DFT results

Ti₅Ge₃ (P6₃/mcm, #193) / DFT-r2SCAN / net magnetic moment μ 0.00 Bohr magnetons per atom
tetragonal scheelite BiVO4 (I41/a) / r²SCAN+D4 / net magnetic moment μ 0.00 Bohr magnetons per atom